Computed values

Within MACE-MPA-0 (machine-learned potential), MgGeZn₂S₂O₂ (Pmm2) (remark: doubtful: the cell and its end members may not have kept one structure) is found to have a mixing energy relative to MgGeZn₂O₄ and MgGeZn₂S₄ in the Pmm2 structure of 32.25 meV per atom.

Within PBEsol, MgGeZn₂SO₃ (Pmm2) (remark: doubtful: the cell and its end members may not have kept one structure) is found to have a mixing energy relative to MgGeZn₂O₄ and MgGeZn₂S₄ in the Pmm2 structure of 32.14 meV per atom.